## SrSiAs2O8 in C2/m
vdW-DF3-opt1 results
calculated E$_{g}$ (direct): 3.772 eV

## monoclinic Zn$_{3}$Al$_{2}$Si$_{3}$N$_{8}$ in Pm, point defect C$_{N}$ (site 6 of 8), 1-in-16 replacement
hybrid DFT (HSE06) results
electronic density of states near the Fermi level (within about 0.4 eV): 0.066 states/eV per atom

## trigonal Zr$_{2}$Pd$_{4}$ZnAl(10$\bar{1}$0) in P$\bar{3}$m1, 3.7 Å thick
hybrid DFT (HSE06) results
electronic density of states near the Fermi level (within about 0.2 eV): 0.375 states/eV per atom

## rhombohedral Tl$_{2}$MnSnCl$_{6}$(11$\bar{2}$0) in R$\bar{3}$, 7.4 Å thick
DFT (r2SCAN) results
remark: not the ground state
VBM depth below vacuum: 6.63 eV

## monoclinic dimagnesium tricarbide (Mg$_{2}$C$_{3}$) in C2/m, point defect Zn$_{Mg}$, 1-in-24 replacement
DFT (PBEsol) results
energy of substitution: 1.52 eV

## Cr3Si-type V$_{3}$Pt, point defect Cu$_{Pt}$, 1-in-8 replacement
DFT (r2SCAN) results
unit cell dimension a: 4.771 Å
mean distance between the dopant and its 12 nearest neighbours: 2.635 Å
change in average atomic volume: -0.765 %

## Nb5VW4 in P4/mmm, (101) surface, 12.5 Å film
DFT (r2SCAN) results
mean nearest-neighbour distance: 2.697 Å
film thickness t from the outermost nuclear positions: 11.63 Å
minimum interatomic distance: 2.589 Å

## orthorhombic Zr$_{3}$Rh$_{2}$PdAlIn$_{2}$ in Amm2
DFT (LDA) results
remark: doubtful: it includes the strain energy of another functional's geometry
formation energy: -0.76 eV atom⁻¹